DFT results

According to DFT-LDA, HT-PtTiGe (strained +3% in shear between [001] and [100]) (remark: doubtful: the average over energy may be far from the value at the Fermi level itself, and can even change the other way) has a density of states N(E) averaged over approximately EF ± 0.4 eV of 0.486 states/eV per atom.
At the rMS-RPBEl level, Au2Nb (P6/mmm) ((0001) biaxial strain, ε∥ = +3%, ε⊥ = 0) shows a density of states N(E) averaged over approximately EF ± 0.2 eV of 0.325 states/eV per atom, a strain energy of 41.49 meV atom⁻¹ and an average in-plane normal stress (+ tensile, − compressive) of 12.26 GPa.